Simulation summary

Q: What does DFT (r2SCAN) give for cubic Bi3IrO6 (321) (Ia-3) (remark: may be polar)?
A: The surface energy per unit area is 0.3 J/m².

Task: estimate the hybrid DFT (HSE06) result for monoclinic La3IrO6 (P21/c).
Answer: calculated band-gap energy 3.4 eV

Task: estimate the hybrid DFT (HSE06) result for trigonal Tm2O2Se (P-3m1) (remark: 4f levels left out).
Answer: calculated direct band gap 3.17 eV and calculated E_g^SOC 2.91 eV

Q: What does hybrid DFT (HSE06) give for orthorhombic HgO (Pnma)?
A: The net magnetic moment μ is 0.0 μB per atom.